[HSE06] Ca2LaNbO6 (R3), at 4 GPa: theoretical E_g = 5.3 eV
[HSE06] ordered Si0.5Sn0.25Ge0.25 (#42): theoretical E_g = 0.3 eV
[HSE06] Cs2KMoBrF5 (#107): theoretical E_g = 3.8 eV
[PBEsol] Na2RuClBr5 (#107): theoretical E_g = 0.0 eV
[HSE06] MgCu2Ga (#123), sheared by +3.6% between the [100] and [001] axes: theoretical E_g = 0.0 eV
[TM] dicobalt silicide (Co2Si) (#225), lattice parameters set to Ir2Si values: theoretical E_g = 0.0 eV [expt.: unstrained Co2Si (Pnma): band gap 0 eV (metallic, no gap)]
[HSEsol] ScCdSn (#63): theoretical E_g = 0.0 eV
[DD-r2SCANH] WAlO4 (#12), (001) plane strained biaxially by -1%: theoretical E_g = 2.9 eV
[HSE06] CsLiMgS2 (#119): theoretical E_g = 4.3 eV
[HSE06] In8SnPb (#12), ε_biax = -2.4% in the (010) plane, all other strains zero: theoretical E_g = 0.0 eV
[HSE06@PBE] hexagonal trisodium phosphide: theoretical E_g = 1.1 eV
[optB86b-vdW] Nb8Ag (#139): theoretical E_g = 0.0 eV
[TM] TlHSnF6 (#1): theoretical E_g = 4.0 eV
[DD-r2SCANH+SOC] ordered Mg0.4Zn0.6Se (#160): theoretical E_g = 3.1 eV
[r2SCAN+D4] Cu2HgO4 (#141), lattice parameters set to Cu2ZnO4 values: theoretical E_g = 0.2 eV
[r2SCANh] SrAlSiP3 (#4): theoretical E_g = 2.5 eV